Task: estimate the DFT (r2SCAN) result for orthorhombic PtRhCo4 [Cmcm, orthorhombic].
Answer: sizes of spin moments (with spin-orbit coupling, Co) 2.15 μB, sizes of spin moments (with spin-orbit coupling, Rh) 0.87 μB, sizes of spin moments (with spin-orbit coupling, Pt) 0.41 μB and net spin moment (with spin-orbit coupling) 9.40 μB per formula unit

Task: estimate the DFT (r2SCAN) result for trigonal PaIn2Ba3O9 [P-3m1, trigonal].
Answer: sizes of spin moments (with spin-orbit coupling, O) 0.08 μB and net spin moment (with spin-orbit coupling) 0.76 μB per formula unit

Task: estimate the r2SCAN+rVV10 result for monoclinic PbCuSO6H2 [P2_1/m, monoclinic].
Answer: sizes of spin moments (with spin-orbit coupling, Cu) 0.69 μB and net spin moment (with spin-orbit coupling) 1.00 μB per formula unit

Q: What does DFT (r2SCAN) give for monoclinic NpCs2O2F4 [C2/m, monoclinic]?
A: The sizes of spin moments (with spin-orbit coupling, Np) is 0.75 μB and the net spin moment (with spin-orbit coupling) is 0.94 μB per formula unit.